Computed values

Co₂CuPtNi₂Si₆ (Pm); DFT-PBEsol; heat of formation -0.38 eV atom⁻¹
L10 VPt; DFT-PBEsol; heat of formation -0.56 eV atom⁻¹
LiMgSeH (R-3m); hybrid DFT (HSE06); CBM effective mass 0.58 m₀
Lu₂WMo (P4mm), under biaxial strain of -3% in the (100) plane; optPBE-vdW; near-Fermi-level density of states (DOS, window half-width ≈ 0.2 eV) 0.834 states/eV per atom; average electron speed at the Fermi level 3.443 10⁵ m/s